DFT-r2SCAN run on Tl2Ge2Te3 (space group R-3m, #166) finished: formation energy = -0.1 eV/atom
DFT-r2SCAN run on YCoGe (space group P4/nmm, #129) finished: bulk modulus = 89 GPa
HSE06+D3 run on CsRbLiGaAs2 (space group Cmce, #64) finished: magnetic moment = 0.0 μB/atom
DFT-r2SCAN run on natisite-type Na2TiGeO5 finished: formation energy = -2.4 eV/atom
DFT-PBEsol run on In2SeS2 (space group Pbcn, #60) finished: bulk modulus = 73 GPa
r²SCAN+rVV10 run on GaCl3 (space group R-3, #148) finished: magnetic moment = 0.0 μB/atom
r²SCAN+rVV10 run on AlSb3 (21-30) (space group P63mc, #186) finished: surface energy = 0.3 J/m2
DFT-r2SCAN run on LiZr4Zn7 (space group P2/m, #10) finished: mean energy of a set of vacancies = 1.73 eV